r2SCAN run on Ba2AsCl (space group R-3m, No. 166) (remark: doubtful) finished: orientationally averaged effective hole mass (harmonic average) = 1.515 mₑ
PBE run on Al3AsSb2 (space group I-4m2, No. 119) finished: orientationally averaged effective hole mass (harmonic average) = 0.171 mₑ